DFT results

According to GGA-PBEsol, trigonal MnVP2 in P-3m1 has a DOS near E_F (about ±0.2 eV) of 0.738 states/eV per atom, a ⟨v_F⟩ of 2.510 10⁵ m/s, a near-E_F spin polarization of -2.27 % and a maximum local spin moment of 1.719 μ_B. At the r²SCAN level, TaNb3WC5 in R3m shows a DOS near E_F (about ±0.2 eV) of 0.348 states/eV per atom. At the r2SCAN+rVV10 level, SiSbBr in P3m1 shows a DOS near E_F (about ±0.2 eV) of 0.283 states/eV per atom and a ⟨v_F⟩ of 4.624 10⁵ m/s. According to AM05, La2BiTiO6 in Fm-3m has a DOS near E_F (about ±0.2 eV) of 0.716 states/eV per atom. At the WC level, Ni2CoInSb in P3m1 shows a DOS near E_F (about ±0.2 eV) of 0.808 states/eV per atom. According to revTPSS, W3Mo2 in Fmmm (+2% biaxial strain in the (001) plane, other dimensions held) has a DOS near E_F (about ±0.2 eV) of 0.508 states/eV per atom. According to rSCAN, orthorhombic AuAg3 in Cmmm (+3% uniaxial strain along [001], other dimensions held) has a DOS near E_F (about ±0.2 eV) of 0.271 states/eV per atom. According to GGA-PBE, cubic Re2CoGa in Fm-3m (on the lattice of Fe2CoGa) has a DOS near E_F (about ±0.2 eV) of 1.253 states/eV per atom, a ⟨v_F⟩ of 2.605 10⁵ m/s, a near-E_F spin polarization of -37.89 % and a maximum local spin moment of 0.668 μ_B.